Si(100)(2×1) with two F atoms per dimer (one on each Si), etch step (*Si)SnF3 + HF(g) → *SiH + SnF4(g) (HF breaking the last Sn-Si back bond; once the site has reacted with 2 F2; Sn in place of the reacting Si atom), cell area 1.18 nm² by r²SCAN+rVV10 (remark: not checked against measurements) → E_ads = E(surface + reactant) − E(surface) − E(reactant) -0.49 eV
SiO2(101) surface in the α-cristobalite phase with a silanol number of 4.9 OH/nm² (single silanols), etch step (*O)3SiF + COF2(g) → (*O)2SiF2 + *OCOF (COF2 breaking the Si-O back bond), cell area 1.63 nm² by rev-vdW-DF2//r²SCAN+rVV10 (remark: not checked against measurements) → E_ads = E(surface + reactant) − E(surface) − E(reactant) -0.41 eV, product energy relative to the separated reactants 0.19 eV, reaction energy at the most favourable site found (product relative to separated reactants) -0.01 eV
2×1-reconstructed Ge(001), otherwise H-terminated, reaction Si3H8(g) → SiH(SiH3)2* + H* (dissociative adsorption) at the two atoms of one dimer (bare Ge and bare Ge), 2.56 nm² supercell by rev-vdW-DF2//r²SCAN+rVV10 (remark: not checked against measurements) → adsorption energy before reaction, E(adsorbed) − E(separated) -0.56 eV, reaction energy from separated reactants to product -1.61 eV
(2×1)-reconstructed Si0.5Ge0.5(100) surface with each dimer atom terminated by one chlorine atom, etch step (*Ge)(*Si)GeCl2 + HCl(g) → (*Si)GeCl3 + *GeH (HCl breaking the Ge-Ge back bond; once the site has reacted with 1 HCl), at the Ge that starts bonded to Cl at 2.17, Cl at 2.18, Si at 2.41 and Ge at 2.45 Å, whose 2.45 Å bond breaks, 1.22 nm² cell by RPBE//r²SCAN+rVV10 (remark: not checked against measurements; includes the strain of a crowded layer; one random arrangement of the alloy) → E_ads = E(surface + reactant) − E(surface) − E(reactant) 0.08 eV, product energy relative to the separated reactants 0.77 eV